Calculated properties

We ran r²SCAN on NSi3Zr5 (P63/mcm) and found that its CIE 1976 lightness is 75, its redness (a*) is 1, its colour coordinate b* is 0.00 and its chroma in the CIE L*a*b* colour space is 1.
When Ag4Al2CaMg (R-3m) is calculated with r²SCAN, the CIE 1976 lightness is 86, the redness (a*) is 2, the colour coordinate b* is 13 and the chroma in the CIE L*a*b* colour space is 13.
We ran r²SCAN+rVV10 on La3SnO (C2/m) and found that its CIE 1976 lightness is 72, its redness (a*) is 2, its colour coordinate b* is 2 and its chroma in the CIE L*a*b* colour space is 2.
When BaMgPtGa2 (Imm2) is calculated with r²SCAN, the CIE 1976 lightness is 83, the redness (a*) is -3, the colour coordinate b* is 12 and the chroma in the CIE L*a*b* colour space is 12.
We ran r²SCAN on SiTe2Zr6 (P-62m) and found that its CIE 1976 lightness is 82, its redness (a*) is -1, its colour coordinate b* is 17 and its chroma in the CIE L*a*b* colour space is 17.
When Ir4MgSi3Y2 (P-4m2) is calculated with r²SCAN, the CIE 1976 lightness is 75, the redness (a*) is 3, the colour coordinate b* is -4 and the chroma in the CIE L*a*b* colour space is 5.
When Sc4AuAsTe2 (P2/m) is calculated with r²SCAN, the CIE 1976 lightness is 65, the redness (a*) is -1, the colour coordinate b* is -3 and the chroma in the CIE L*a*b* colour space is 3.
When MgPt2Sr2 (Immm) is calculated with r²SCAN, the CIE 1976 lightness is 71, the redness (a*) is 8, the colour coordinate b* is 6 and the chroma in the CIE L*a*b* colour space is 10.
When Sc2CoSi3 (Cm) is calculated with r²SCAN, the CIE 1976 lightness is 78, the redness (a*) is 1, the colour coordinate b* is 4 and the chroma in the CIE L*a*b* colour space is 5.
When AlCaLaRh2 (Imm2) is calculated with r²SCAN, the CIE 1976 lightness is 74, the redness (a*) is 2, the colour coordinate b* is -1 and the chroma in the CIE L*a*b* colour space is 2.
We ran r²SCAN on Ni12P5 (I4/m) and found that its CIE 1976 lightness is 77, its redness (a*) is 0.00, its colour coordinate b* is 7 and its chroma in the CIE L*a*b* colour space is 7.
When AsAuO6Te (P-31c) is calculated with r²SCAN, the CIE 1976 lightness is 45, the redness (a*) is -3, the colour coordinate b* is 6 and the chroma in the CIE L*a*b* colour space is 7.